NiMgC2O6 [R-3] was studied in DFT (LDA), where its net spin moment equals 0.20 Bohr magnetons per atom.
Within r2SCAN-L, VPd3 [Pm-3m] (+1% biaxial strain in the (001) plane) is found to have a net spin moment of 0.35 Bohr magnetons per atom.
Within DFT (r2SCAN), intermetallic MnPd2Ga [Fm-3m] is found to have a net spin moment of 1.09 Bohr magnetons per atom.
intermetallic HfCo2Ga [P42/mmc] was studied in PBEsol+SOC, where its net spin moment equals 0.18 Bohr magnetons per atom. Measurements on HfCo2Ga (L2_1, Fm-3m) find a saturation moment per atom of 0.135 μB.
Within HISS, BaCoF6 (barium cobalt fluoride) [R-3m] is found to have a net spin moment of 0.62 Bohr magnetons per atom.
CrSn2TaO8 (chromium tin tantalum oxide) [Immm] was studied in HSEsol, where its net spin moment equals 0.25 Bohr magnetons per atom.
Within DFT-PBEsol, CsRb3Mn2Sb4 [Amm2] is found to have a net spin moment of 0.68 Bohr magnetons per atom.
Within OFR2, intermetallic Ir3Co [Imm2] (parallel spins) is found to have a net spin moment of 0.67 Bohr magnetons per atom.
IrCr2SbO8 [Cmmm] was studied in DFT (r2SCAN) (remark: doubtful), where its net spin moment equals 0.33 Bohr magnetons per atom.
Heusler MnNi2Sb [Fm-3m] was studied in WC, where its net spin moment equals 1.00 Bohr magnetons per atom. Experimentally, MnNi2Sb (Fm-3m) has a saturation moment per atom of 0.825 μB.
Within DFT-PBEsol, intermetallic CoPtPdNi5 [P4/mmm] (-0.5% axial strain in the [110] direction) is found to have a net spin moment of 0.70 Bohr magnetons per atom.
Within vdW-DF2, intermetallic NiCo3 [P4/mmm] is found to have a net spin moment of 1.41 Bohr magnetons per atom.
Eu2PBr [R-3m] (+2% axial strain along [11-20] at fixed cross-section) was studied in DFT (r2SCAN), where its net spin moment equals 3.50 Bohr magnetons per atom.
Within DFT-PBEsol, intermetallic Sc4RuCo [P4/mmm] (biaxially strained by +1.5% in the (001) plane) is found to have a net spin moment of 0.11 Bohr magnetons per atom.
EuHCl [P4/nmm] (-1% axial strain in the [110] direction) was studied in PBE0, where its net spin moment equals 2.33 Bohr magnetons per atom.
Mn2Rh3Sb (manganese rhodium antimonide) [P-3m1] (biaxially strained by +1.5% in the (0001) plane) was studied in DFT (r2SCAN), where its net spin moment equals 1.67 Bohr magnetons per atom.